First-principles data

Q: What does r2SCAN+rVV10 give for YBiS (P4/nmm)?
A: The plasma frequency is 5.82 eV, the rms Fermi velocity is 12.9 ×10⁵ m/s, the resistivity times mean free path is 20.0 ×10⁻¹⁶ Ω m², the lowest plasma frequency is 1.48 eV, the highest plasma frequency is 7.05 eV and the resistivity times mean free path along best axis is 13.9 ×10⁻¹⁶ Ω m².